At the r2SCAN level, GaTlOs2Sc4 (space group I4/mmm) shows a ΔE_f of -0.5 eV atom⁻¹.